Computed values

Compound	Space group	Case	Functional	Result
YbCs2Cl4	I4/mmm	+0.75% (001) biaxial strain	HSE06	computed smallest direct gap 2.775 eV; energy relative to the unstrained cell 0.541 meV/atom; mean in-plane stress, positive in tension 0.299 GPa
TiAuAl	F-43m	-	EAM (force field)	lowest optical phonon at the zone centre (negative if imaginary) 167.1 cm⁻¹